DFT results

## amorphous ternary oxide containing indium and gallium in a mole ratio of 1 to 2, In atom (neighbours O at 2.04, 2.09, 2.17, 2.17 and 2.25 Å; nearest metal Ga at 3.14 Å; 4.07 Å from the defect) at interstitial H (charge 0; as H on metal; nearest metals Ga at 2.0 Å, Ga at 2.7 Å, Ga at 2.8 Å, Ga at 3.0 Å and Ga at 3.1 Å)
HSE06 on r2SCAN geometries results
remark: a learned potential made the glass; this method's Ga and In couplings were 30 to 70% too small in two measured radicals; the isotropic part lacks core polarization; this form is never the stable one in HSE06
isotropic ¹¹⁵In hyperfine coupling: 42.3 MHz
principal ¹¹⁵In hyperfine value (smallest in size): 40.4 MHz
principal ¹¹⁵In hyperfine value (middle in size): 40.6 MHz
principal ¹¹⁵In hyperfine value (largest in size): 45.9 MHz

## reaction H2* → 2 H* on Ru(0001) precovered with 0.6 cymene per nm², 1.59 nm² cell, cymene: p-cymene
rev-vdW-DF2 results
H-H distance in the transition state (breaking bond): 1.15 Å
magnitude of the transition state's imaginary frequency (rigid slab): 711 cm-1
net Bader charge on the adsorbate in the transition state: -0.13 e

## Σ15 (5-12)[11-2] symmetric tilt grain boundary in bcc Fe
r2SCAN results
remark: not checked against measurements; r2SCAN probably overstates its magnetism
work of separation: 3.77 J/m²

## low-density amorphous structure of InGaZnO₄ at 4.75 grams per cubic centimetre, In atom (neighbours O at 2.11, 2.14, 2.32, 2.43 and 2.56 Å; H at 1.79 Å; nearest metal Ga at 3.01 Å; 1.79 Å from the defect) at interstitial H (charge -1; as H on metal; nearest metals In at 1.8 Å, Ga at 2.8 Å, In at 3.1 Å, In at 3.1 Å and Zn at 3.2 Å)
r2SCAN results
remark: not checked against measurements; a learned potential made the glass; usually not the lowest form at this charge; without the cell's charged background, about 0.2 eV higher per unit of positive charge; with the core hole its sign may differ
initial-state In 1s binding-energy shift (relative to its element's mean in the defect-free film): 0.11 eV
initial-state In 1s binding-energy shift (relative to the same atom without the defect): -0.34 eV

## clean m-HfO₂(1̄11), C atom (in C4F5; bonded to 2 F and C) of reacted hexafluorobutadiene (split into C4F5 (on Hf and O) and F (on Hf)), surface coverage 0.76 nm⁻²
r2SCAN+rVV10 results
remark: other products may be lower
shortest bond length C-F: 1.30 Å
longest bond length C-F: 1.31 Å
bond length C-C: 1.30 Å
height above the adsorbate-free surface's top heavy atom: 4.0 Å

## Ir(CH₂CHCH₂)₃* dissociation to Ir(CH₂CHCH₂)₂(CH₂CCH₂)* + H* at the (211) surface of iridium
RPBE//rev-vdW-DF2 results
activation barrier from the adsorbed reactant: 1.47 eV
energy of the transition state relative to the gas-phase reactant: -1.39 eV

## gas-phase dissociative electron attachment e⁻ + Hf(MeCp)Me → Hf(MeCp)⁻ + CH3
PBE0-D3(BJ)//ωB97X-D3(BJ) results
remark: not checked against measurements; a ground state's spin is unsure
thermochemical threshold energy at 0 K: 2.59 eV

## silanol-terminated SiO₂ (α-cristobalite, (101) face) with 4.9 single ≡Si–OH sites per nm², C atom (in C7H9Ru; bonded to H, 2 C and Ru; one of 4 alike) of the adsorbed product of the step O-H* + Ru(EtCp)(dmpd) → O-Ru(EtCp)* + Hdmpd (dmpd = 2,4-dimethylpentadienyl), surface coverage 0.61 nm⁻²
r2SCAN+rVV10 results
remark: the product may have lower forms
bond length C-H: 1.08 Å
shortest bond length C-C: 1.43 Å
longest bond length C-C: 1.44 Å
bond length C-Ru: 2.08 Å
height above the adsorbate-free surface's top heavy atom: 1.8 Å

## dimer-reconstructed Si(100)-(2×1) surface with each dimer atom capped by one Cl, etch step (*Si)SiCl3 + HCl(g) → *SiH + SiCl4(g) (HCl breaking the last Si-Si back bond; once the site has reacted with 2 Cl2; Ge in place of one of the site's Si neighbours), simulation cell with a 1.18 nm² cross-section parallel to the surface
RPBE//r2SCAN+rVV10 results
remark: not checked against measurements; includes the strain of a crowded layer
adsorption energy before reaction (negative if bound): 0.04 eV

## molybdenum disilicide (MoSi₂), (3 2 1̄) free surface, C11b structure, unreconstructed, vicinal to (110), second lowest-energy edge termination in PBEsol at midway chemical potentials, whose least coordinated atom is Si with 5 neighbours, with 1 more Si atom per period than the crystal and its terraces would have
LDA on rescaled PBEsol geometries results
remark: not checked against measurements
work function: 4.9 eV

## amorphous multicomponent oxide with In, Ga and Zn cations in a mole ratio of 5:1:3, Zn atom (neighbours O at 1.87, 1.94 and 2.02 Å; nearest metal Ga at 2.63 Å; 1.96 Å from the defect) at an O vacancy (charge +1; the missing O was bonded to 2 In, 1 Ga and 1 Zn; nearest metals Ga at 1.8 Å, Zn at 2.0 Å, In at 2.5 Å, In at 3.0 Å and Ga at 3.5 Å)
HSE06 on r2SCAN geometries results
remark: a learned potential made the glass; this form is never the stable one in HSE06
net s spin on the atom (in its PAW sphere): 0.033 electrons
net p spin on the atom (in its PAW sphere): 0.057 electrons
net d spin on the atom (in its PAW sphere): 0.019 electrons

## amorphous ternary oxide containing indium and gallium in a mole ratio of 3 to 1, In atom (bonded to 6 O at 2.07 to 2.65 Å), pristine, quenched model 1
r2SCAN results
remark: such values missed their lab check, which had only other elements; a learned potential made the glass
quadrupole coupling C_Q of ¹¹⁵In: -223 MHz
field-gradient asymmetry η: 0.08